r²SCAN run on Mg2CdZnO4 in Pmn21, (010) surface finished: E_vac − E_VBM = 6.08 eV